First-principles data

TiNbSi2 (Immm, No. 71), (100) surface plane, slab thickness = 5.4 Å by DFT (PBE) => mean NN distance 2.583 angstrom, z_max − z_min of the slab's atomic positions 3.671 angstrom, shortest interatomic distance 2.555 angstrom